Computed values

formula  space group  system  method  remark  oxygen-17 quadrupole coupling constant (QCC) [MHz]  atomic spin population (Voronoi partitioning) [electrons]
ordered Hf$_{0.5}$Zr$_{0.5}$O$_2$  No. 7  (C$_{\mathrm{O}}$ + Ta$_{\mathrm{Hf}}$) complex, polar orthorhombic phase, Hf and Zr in alternate (001) planes, charge 0, spin 1/2, on the O site with 2 Hf and 1 Zr at a mean 2.11 Å, about C1 symmetry, nucleus: O with 1 Hf at 2.13 Å, 2 Zr at 2.15 to 2.28 Å and 1 Ta at 2.21 Å, 2.73 Å from the atom with the most spin  r2SCAN on HSE06 geometries  this charge is never the stable one  -2.20  0.045